Simulation summary

## BaMnGaF7 in C2/c
DFT-HSE06 results
largest sphere-integrated Mn moment magnitude: 4.25 μ_B

## Bi6FeP2O14F2 in C2/c
DFT-HSE06 results
largest sphere-integrated Fe moment magnitude: 3.34 μ_B